compound  space group  system  functional  remark  result
sodium metaborate  Cmc2₁, orthorhombic  -1.5% axial strain in the [010] direction  PET-OMat-S+D3(BJ) (machine-learned potential)  doubtful: it relaxed to a cell whose proportions differ from the given one's by over 8%  total energy per atom referenced to zero strain 0.575 meV atom⁻¹; σ_uniaxial (tensile > 0) -0.866 GPa
InAlPSb  Pmm2  -2% biaxial strain in the (001) plane  DFT-PBEsol  -  total energy per atom referenced to zero strain 6.233 meV atom⁻¹; mean in-plane stress σ_∥ (positive = tensile) -1.825 GPa
La₂Mg₃Ba  P4/mmm, tetragonal  -3% axial strain in the [110] direction  PET-OMAD-S (machine-learned potential)  -  total energy per atom referenced to zero strain 1.073 meV atom⁻¹; σ_uniaxial (tensile > 0) -0.438 GPa
TlMgRbF₄  I4mm, tetragonal  (001) biaxial strain, ε_∥ = +2.4%, ε_⊥ = 0  r2SCAN+D4  -  total energy per atom referenced to zero strain 6.834 meV atom⁻¹; mean in-plane stress σ_∥ (positive = tensile) 2.631 GPa
reidite-type hafnium orthosilicate  -  biaxially strained by -2.4% in the (110) plane  OFR2  -  total energy per atom referenced to zero strain 16.50 meV atom⁻¹; mean in-plane stress σ_∥ (positive = tensile) -11.25 GPa
NbHfC₂  R3̄m, rhombohedral  biaxially strained by +2% in the (112̄0) plane  PET-OMat-S (machine-learned potential)  -  total energy per atom referenced to zero strain 15.19 meV atom⁻¹; mean in-plane stress σ_∥ (positive = tensile) 9.984 GPa
beryllium selenide  P4₂/mnm, tetragonal  +1% axial strain in the [001] direction  PET-MAD-S 1.6 (machine-learned potential)  -  total energy per atom referenced to zero strain 0.820 meV atom⁻¹; σ_uniaxial (tensile > 0) 1.392 GPa
vanadium(V) oxide  P1̄, triclinic  +2% axial strain in the [100] direction  HSE06+D3(BJ)  -  total energy per atom referenced to zero strain 0.469 meV atom⁻¹; σ_uniaxial (tensile > 0) 0.588 GPa
CdZn4S5  R3m  +1.8% shear strain between [0001] and [11-20]  Stillinger-Weber (force field)  -  total energy per atom referenced to zero strain 0.524 meV atom⁻¹; tangential stress 0.447 GPa
InZn₂AgSe₄  I4̄2m, tetragonal  biaxially strained by -1.5% in the (001) plane  DFT (r2SCAN)  -  total energy per atom referenced to zero strain 2.087 meV atom⁻¹; mean in-plane stress σ_∥ (positive = tensile) -0.898 GPa
strontium peroxide  Immm, orthorhombic  +2% [100] uniaxial strain, lateral dimensions fixed  MACE-MPA-0+D3(BJ) (machine-learned potential)  -  total energy per atom referenced to zero strain 2.476 meV atom⁻¹; σ_uniaxial (tensile > 0) 2.499 GPa
Mg₅BaP₄  P3̄m1, trigonal  +1.5% axial strain in the [11̄00] direction  DFT-PBEsol  -  total energy per atom referenced to zero strain 1.060 meV atom⁻¹; σ_uniaxial (tensile > 0) 1.033 GPa